Cs2LiVO4 in Cmc21, (010) surface / DFT-r2SCAN / ionisation energy: 4.2 eV
Sc7Tl3 in Cmmm, #65 / DFT-r2SCAN (remark: the magnetic order is undecided) / magnetic moment: 0.0 μ_B/atom
Tm2NiSn6(130) surface in Cmmm, #65, ISPIN = 1 / r2SCAN+rVV10 / E_vac − EF: 4.4 eV
GaAl4Sb5 in Imm2 / DFT-HSE06 / calculated band gap: 1.6 eV [experiment: Al0.8Ga0.2Sb (alloy, F-43m): band gap 1.49 eV (300 K, cast ingot, p-type 8.6e17 to 2.8e18 cm-3, optical)]
Fe7Al3 in R-3m, double counting: fixed, bands: pbesol, kelvin: 600 / PBEsol+DMFT at 600 K with a fixed double counting, paramagnetic / DMFT gap in the paramagnetic phase: 0.0 eV / largest dynamically screened local magnetic moment along a single axis in the paramagnetic phase (DMFT): 2.31 μB / maximum root-mean-square z component of the instantaneous local moment in DMFT: 2.61 μB
Ba3AlO5 in I4/mcm, #140 / DFT-r2SCAN / cell volume per atom: 17 Å³/atom
trinickel boride (Ni3B) in Pnma, #62 / DFT-r2SCAN / ρ: 8.48 g cm⁻³ / energy above the convex hull of competing phases: -13 meV atom⁻¹ / cohesive energy: 5.28 eV atom⁻¹ / electronic DOS g(EF): 0.65 per eV per atom [experiment: density 8.19 g/cm³ (X-ray)]
Cu2Mn3O8 in C2/m, #12 / DFT-HSE06 / magnetic moment: 0.5 μ_B/atom
K3Ag3Bi2 in R-3m, #166 / r2SCAN+rVV10 / cell volume per atom: 31 Å³/atom
InZr3N2 in P63/mmc / DFT-r2SCAN / cell volume per atom: 16 Å³/atom
Y4Ni2Zn3 in Cmmm, #65 / DFT-r2SCAN / magnetic moment: 0.0 μ_B/atom
CoGa2Al6 in P-62m / DFT-r2SCAN / shear modulus G: 43 GPa / tensile modulus: 111 GPa
Sr2MnZrO6 in I4/m, #87 / r2SCAN+U / max. atomic moment: 2.58 μB / Js: 0.00 T / magnetic energy difference ΔE = E_other − EFM (lowest-energy other order): -13 meV per magnetic atom
MnPt5 in Cmmm, #65 / DFT-r2SCAN / magnetic moment: 0.9 μ_B/atom
Re2Be in I4/mcm, (310) surface / DFT-r2SCAN / E_vac − EF: 4.8 eV
AlGeO3 in P-31m, #162 / r2SCAN, under hydrostatic pressure / bulk modulus from hydrostatic compression: 142 GPa
Rb2Sb4S7 in P-1, #2 / diffusion Monte Carlo on cohesion (with LDA's fixed nodes, against r2SCAN+rVV10) / change in cohesive energy on going from DFT to diffusion QMC: -0.18 eV atom⁻¹
Sr2NiCu in P63/mmc, #194 / rev-vdW-DF2 / magnetic moment: 0.0 μ_B/atom
Fe3GeSi2 in P6/mmm, #191 / DFT-r2SCAN / cell volume per atom: 14 Å³/atom
Sc3MnNi8 in R3m, #160 / DFT-r2SCAN / shear modulus G: 71 GPa / tensile modulus: 185 GPa
CrCoIr2 in Pmmn, #59 / DFT-r2SCAN / ρ: 15.80 g cm⁻³ / energy above the convex hull of competing phases: 51 meV atom⁻¹ / cohesive energy: 5.75 eV atom⁻¹ / electronic DOS g(EF): 0.55 per eV per atom
Mg3In(30-31) surface in P63/mmc, #194 / DFT (LDA) / surface energy σ: 0.7 J/m²
double perovskite Dy2NiMnO6 / r2SCAN+U / enthalpy of formation: -2.9 eV atom⁻¹
Ti3Mn2In in P4/mmm, #123 / DFT-r2SCAN / bulk modulus K: 153 GPa